Computed values

In-Ga-Zn oxide (amorphous, 1:2:1 metal atomic ratio), Ga atom (with a share of the trapped electrons; neighbours O at 1.82, 1.88 and 1.97 Å; nearest metal Ga at 2.44 Å; 1.87 Å from the defect) at an O vacancy (charge 0; the missing O was bonded to 2 Ga and 1 Zn; nearest metals Ga at 1.6 Å, Ga at 1.9 Å, Zn at 2.6 Å, Ga at 3.0 Å and Ga at 3.1 Å) | LAK ΔSCF on r2SCAN geometries (remark: not checked against measurements; a learned potential made the glass) | core-level Ga 2p binding-energy shift (relative to its element's mean in the defect-free film): -0.27 eV
amorphous In-Zn oxide (In:Zn = 5:1), In atom (bonded to 6 O at 2.04 to 2.36 Å), defect-free, quenched sample 3 | HSE06 on r2SCAN geometries (remark: such values missed their lab check, which had only other elements; a learned potential made the glass) | quadrupole coupling C_Q of ¹¹⁵In: -199 MHz
clean Ta(110), reaction NMe2* → MeN=CH2* + H* (ligand's decomposition on a metal; following HNMe2 → NMe2* + H), surface supercell of 1.23 nm² | r2SCAN+rVV10 (remark: not checked against measurements; the starting surface has a lower form) | reaction energy (to the product, at the best site found): -1.69 eV
hydroxylated α-Al2O3(0001) surface with 15.3 bridging OH groups per nm², surface O atom (bonded to 2 Al, and to Al of the adsorbate; accepting an H bond from O; level with the adsorbate-free surface's top heavy atom) beside the adsorbed product of the step O-AlMe(OiPr)* + H2O2 → O-Al(OMe)(OiPr)* + H2O (earlier: AlMe2(OiPr) monomer binds at O-H and loses Me as CH4), coverage = 0.73/nm2 | r2SCAN ΔSCF on r2SCAN+rVV10 geometries (remark: its lab check passed, but had no case like this; the product may have lower forms) | core-level O 1s binding energy (from the vacuum level of the adsorbate-free surface, calibrated to one measured line): 533.91 eV | core-level O 1s binding-energy shift (relative to the substrate's own line): -0.33 eV | initial-state part of the O 1s shift (relative to the substrate's own line): -0.69 eV | final-state (screening) part of the O 1s shift (relative to the substrate's own line): 0.36 eV
rhodium aluminide [Pm-3m], bromine at an interstitial site (Br_i), in equilibrium with HBr and H2 at 1 bar each, compound phases excluded | r2SCAN+rVV10 on rescaled r2SCAN geometries (remark: not checked against measurements; the small cell strains the interstitial, raising its energy) | log10 of the solubility in Br atoms per host atom (100 °C): -139.8 | log10 of the solubility in Br atoms per host atom (400 °C): -79.6 | log10 of the solubility in Br atoms per host atom (800 °C): -51.6
ordered Mg0.25Zn0.75Se [P-43m], vanadium incorporated on the magnesium sublattice, ordered alloy | DD-RSH-CAM (remark: less sure for a partly filled d or f shell; this method missed its lab check) | transition level above valence band (+1/0): 1.56 eV | transition level below conduction band (+1/0): 1.81 eV
cyclo[CCCHCH2CHCCHCH] adsorbed on Pt(111) | RPBE//rev-vdW-DF2 (remark: the same calculation in rev-vdW-DF2 missed its lab check) | formation energy (against CH4(g) and H2(g)): 11.55 eV
the aqueous cleavage of the Si-N bond of Si(NH2)2(OH)-NHSiH3 (a cluster model of silicon nitride) by F⁻, 1 further explicit water, etchant at 1 mol/L, associative path | B3LYP-D4/C-PCM (remark: this method missed its lab check; with so few waters the barrier may be far off; ωB97M-V's Si-N barriers are far below those from measured etch rates) | Gibbs energy rise at 25 °C (between the two points that set ωB97M-V's barrier): 71.5 kJ/mol
clean Mo(110), ordered monolayer of the carboxylic acid C8H8O2 (R-COOH → RCOO* + ½ H2, R = benzyl), 4.09 molecules/nm², 2 per cell | rev-vdW-DF2 (remark: this kind of calculation missed its lab check; a carboxylate has bent over, and binds through its carbon too) | monolayer thickness (from the uncoated surface's top atom to the molecules', not counting H): 7.0 Å
dimolybdenum carbide [Pbcn], ζ-Fe2N-type (a < c < b), shear on the (010) plane in the [001] direction, all other stress components relaxed | r²SCAN (remark: not checked against measurements; in r2SCAN an instability sets in before the peak) | engineering shear strain at the peak stress: 21 %
diffusion of Cl within the plane of the Σ3 (112)/[1-10] symmetric tilt GB of FCC Cu | r²SCAN (remark: this method missed its lab check) | migration barrier of the pair of substitutional Cl and a vacancy on Cu sites (along [11-1]): 1.12 eV | migration barrier of the Cl interstitial or interstitialcy (along [1-10]): 0.41 eV | migration barrier of the Cl interstitial or interstitialcy (along [11-1]): 0.65 eV
molybdenum-doped In2O3 (Ia-3) containing 4.8×10²⁰ cm⁻³ of substitutional Mo_In (1.56% of that sublattice), neutral dopant in a periodic supercell, site coordinated by 6 O, undoped r2SCAN lattice parameters, site symmetry -3, without SOC | TASK on r2SCAN geometries (remark: the same calculation in HSE06 missed its lab check; another form is close in energy, and other methods may prefer it; dopant states pin the Fermi level, so the carrier count is an estimate) | Fermi level above the valence band edge: 2.907 eV | rise of the absorption edge: 0.240 eV
p(2×2) asymmetric-dimer phase of bare Si(100), band of the Hf-Cl stretch of Cl bonded to Hf (mixed with the motion of the slab's own bonds; the lower in wavenumber of 2 such; 2 modes per cell) at the reacting site before the step HfCl3* → HfCl2* + Cl* (earlier: HfCl4 dissociates at its bond to Cl), simulation cell of 1.2 nm² | r2SCAN+rVV10 (remark: less sure, as it couples to atoms that were held) | harmonic wavenumber of the band's lowest mode: 326 cm-1 | harmonic wavenumber of the band's highest mode: 356 cm-1
unsupported (-111) nanosheet comprising 6 cationic layers of m-Hf0.5Zr0.5O2 (P21/c), Hf and Zr in alternate planes, with 2 H2O taken up on each face, doped with 2 Gd for Hf and 1 O vacancy per 44 Å² cell, dopants in the second cation layer at the face with the higher vacuum level before doping | one-shot HSE06 on r2SCAN+rVV10 orbitals and geometries (remark: the same calculation in r2SCAN+rVV10 missed its lab check) | segregation energy from the film's middle (negative if favorable): -0.253 eV per Gd
additional Ar atom in a-WSi2, in one cell, at the most stable site, with nearby atoms W 2.51, Si 2.82, Si 2.87 Å away | r²SCAN (remark: a most stable site has a host atom moved to another place, and a lower one may have been missed; a learned potential made the glass) | Bader charge of Ar: -0.14 e | rough partial volume of Ar: 29.9 Å³ | largest displacement of a host atom (one of Si): 1.95 Å
reactant complex (RC) for the ligand-exchange reaction RuCl2(CO)3 + Zn(C2H5)2 → Ru(C2H5)Cl(CO)3 + Zn(C2H5)Cl in the gas phase, spin-zero state | r2SCAN-D4//ωB97X-D3(BJ) (remark: not checked against measurements) | enthalpy at 298 K relative to the separated reactants: -55.8 kJ/mol
wurtzite ZnO with scandium substituted on 8.33% of cation sites and a compensating cation-vacancy concentration of 4.17% of cation sites, zero stress, single Zn42Sc4O48 SQS, homogeneous polarization switching via the nonpolar h-BN-like phase | GGA-PBEsol (remark: the same calculation in r2SCAN+rVV10 missed its lab check; real films switch at far lower fields) | intrinsic coercive field from the path's steepest slope (forward): 11.2 MV/cm | intrinsic coercive field from the path's steepest slope (backward): 11.3 MV/cm
In-Ga-Zn oxide (amorphous, 1:4:1 metal atomic ratio), Ga atom (bonded to 5 O and 1 H; to 5 O without the defect; 1.65 Å from the defect) at interstitial H (charge -1; as H on metal; nearest metals Ga at 1.6 Å, Ga at 1.6 Å, Ga at 2.5 Å, Ga at 3.1 Å and Ga at 3.3 Å) | r²SCAN (remark: not checked against measurements; a learned potential made the glass; usually not the lowest form at this charge; includes a lasting rearrangement of the glass; without the cell's charged background, about 0.2 eV higher per unit of positive charge; with the core hole its sign may differ) | initial-state Ga 1s binding-energy shift (relative to its element's mean in the defect-free film): 0.03 eV | initial-state Ga 1s binding-energy shift (relative to the same atom without the defect): 0.07 eV
bare GaP(110), etch step CF3I(g) → CF2 (on 1 Ga) + F (on 1 Ga) + I (on 1 P) (CF3I breaking its C-I bond), 1.25 nm² cell | r2SCAN+rVV10 | Bader charge of the reacting C atom at the transition state: 1.47 e | Bader charge of the reacting I atom at the transition state: 0.04 e
hydroxylated m-HfO2(001) with 7.6 bridging OH/nm², loss peak (mostly the O-H stretch of hydrogen-bonded OH bonded to two Hf) in the infrared difference spectrum (after less before, reacting groups only, field normal to the surface, 20 cm-1 line width) of the step O-H* + O-MoO2Cl* → (O)2MoO2* + HCl (earlier: MoO2Cl2 binds at O-H and loses Cl as HCl), simulation cell of 1.1 nm² | r2SCAN+rVV10 (remark: such values missed their lab check in r2SCAN+rVV10; the product may have lower forms) | harmonic wavenumber: 3029 cm-1
rutile tin dioxide, nickel incorporated on the tin sublattice (Ni_Sn), charge -1, spin 3/2, about D2h symmetry, nucleus: Sn with 6 O at 2.03 to 2.09 Å, 3.68 Å from the atom with the most spin, mean of 4 alike | HSE (remark: the ground state is unsure; the isotropic part lacks core polarization) | principal ¹¹⁹Sn hyperfine value (smallest in size): 0.07 MHz | principal ¹¹⁹Sn hyperfine value (middle in size): -0.71 MHz | principal ¹¹⁹Sn hyperfine value (largest in size): -5.39 MHz
transition state for the gas-phase ligand-exchange reaction BBr(CH3)2 + Al(CH3)3 → B(CH3)3 + Al(CH3)2Br, on the singlet potential energy surface | ωB97X-D3(BJ) | Al-Br distance (forming bond): 2.58 Å | Al-Br Mayer bond order (forming bond): 0.40
amorphous In-Ga-O with In:Ga = 3:1, O atom (bonded to 3 In and 1 Ga at 1.87 to 2.38 Å), defect-free, melt-quenched sample 5 | HSE06 on r2SCAN geometries (remark: such values missed their lab check; a learned potential made the glass) | quadrupole coupling C_Q of ¹⁷O: 2.65 MHz
bilayer AlS (GaSe type), antiparallel, AbbA CbbC, sites labeled bottom to top, uppercase for anions and lowercase for cations | r2SCAN+rVV10 (remark: not checked against measurements) | valence band maximum relative to the vacuum above (at 0.30 of the way from Γ to K): -6.219 eV | share of the valence band maximum on layer 1 from the bottom: 50 % | share of the valence band maximum on layer 2 from the bottom: 50 % | conduction band minimum relative to the vacuum above (at M): -4.067 eV | share of the conduction band minimum on layer 1 from the bottom: 50 % | share of the conduction band minimum on layer 2 from the bottom: 50 %
oxygen vacancy near the HfO2/Si(001) interface, 6.5 Å into the amorphous HfO2 from interface 1, the upper (001) face of Si against HfO2, total charge 0, reaction: the O vacancy + H2 → 2 H on its cations | r2SCAN+rVV10 (remark: one path at one site in one model; the H2 is bound to the site; a doubtful saddle; no saddle lies above both ends; not checked against measurements) | energy of the transition state relative to the neutral site alone and H2 in the gas: 0.54 eV
amorphous Ga-Zn oxide (Ga:Zn = 1:5), Zn atom (neighbours O at 1.96, 1.96, 2.03 and 2.14 Å; nearest metal Zn at 2.88 Å), defect-free, quenched sample 7 | HSE06 ΔSCF on r2SCAN geometries (remark: not checked against measurements; a learned potential made the glass) | core-level Zn 2p binding-energy shift (relative to its element's mean in the defect-free film): 0.18 eV
wurtzite gallium nitride [P63mc], boron incorporated on the gallium sublattice paired with calcium incorporated on the gallium sublattice (B_Ga–Ca_Ga), most favourable atomic arrangement for each defect charge | HSE (remark: not checked against measurements) | transition level above valence band (0/-1): 1.10 eV | pressure coefficient of the transition level's height above the valence band (0/-1): -18 meV/GPa | pressure coefficient of the transition level's depth below the conduction band (0/-1): 56 meV/GPa
O at the Σ9 (221)[1-10] symmetric tilt grain boundary in bcc W, one solute atom per 0.90 nm² | RPBE (remark: only its sign in r2SCAN was checked against measurements) | Rice-Wang change in the work of separation per solute atom (negative if embrittling) (solute left where the cleavage finds it): -1.65 eV
germanium (100) surface in the 2×1 reconstruction with one hydrogen atom bonded to each dimer atom, C atom (in C6H18N3Zr; bonded to 3 H and N; one of 6 alike) of the adsorbed product of the step Ge-H* + Zr(NMe2)4 → Ge-Zr(NMe2)3* + HNMe2, coverage = 0.78/nm2 | r2SCAN ΔSCF on r2SCAN+rVV10 geometries (remark: not checked against measurements; the product may have lower forms) | core-level C 1s binding-energy shift (relative to C bonded to 3 H and N in gaseous Zr(NMe2)4, a mean over 8 such atoms): 0.05 eV | initial-state part of the C 1s shift (relative to C bonded to 3 H and N in gaseous Zr(NMe2)4, a mean over 8 such atoms): 1.08 eV | final-state (screening) part of the C 1s shift (relative to C bonded to 3 H and N in gaseous Zr(NMe2)4, a mean over 8 such atoms): -1.03 eV
wurtzite ZnO(10-10) bearing 11.9 F per nm² after fluorination, F atom (bonded to C; one of 6 alike) of intact adsorbed hexafluoroacetylacetone (enol), coverage = 0.75/nm2 | r2SCAN+rVV10 (remark: the surface is metastable, as it has a lower form; at best metastable, as a reacted form is lower; a bond of the surface opens) | bond length F-C: 1.34 Å | height above the adsorbate-free surface's top heavy atom: 2.7 Å
amorphous Ga-Zn-O with Ga:Zn = 2:1, Ga atom (neighbours O at 1.86, 1.88, 1.92, 2.01, 2.12 and 2.17 Å; nearest metal Ga at 2.93 Å; 3.55 Å from the defect) at interstitial H (charge +1; as a hydroxyl; nearest metals Ga at 2.4 Å, Ga at 2.5 Å, Zn at 2.5 Å, Ga at 2.6 Å and Ga at 3.4 Å) | r²SCAN (remark: not checked against measurements; a learned potential made the glass; includes a lasting rearrangement of the glass; without the cell's charged background, about 0.2 eV higher per unit of positive charge; with the core hole its sign may differ) | initial-state Ga 1s binding-energy shift (relative to its element's mean in the defect-free film): -0.48 eV | initial-state Ga 1s binding-energy shift (relative to the same atom without the defect): -0.24 eV
the gas-phase abstraction Rh(EtCp)(chd) + CH3 → Rh(cyclo[C(CH2CH2)CHCHCHCH])(chd) + CH4, chd: 1,3-cyclohexadiene | transition-state theory with Eckart tunneling on r2SCAN-D4//ωB97X-D3(BJ) (remark: not checked against measurements) | log10 of the rate constant in cm³ molecule⁻¹ s⁻¹ (100 °C, high-pressure limit): -18.5 | log10 of the rate constant in cm³ molecule⁻¹ s⁻¹ (200 °C, high-pressure limit): -17.6 | log10 of the rate constant in cm³ molecule⁻¹ s⁻¹ (300 °C, high-pressure limit): -17.0 | log10 of the rate constant in cm³ molecule⁻¹ s⁻¹ (400 °C, high-pressure limit): -16.4